{"compound": "Ca2SnSiAs4", "space_group": "I-4", "method": "BEEF-vdW", "volume [Å3/atom]": 28.0}
{"compound": "titanium gallium silicide TiGaSi", "space_group": "Cmcm", "system": "+1.6% [010] uniaxial strain", "method": "HSE06", "volume [Å3/atom]": 15.0}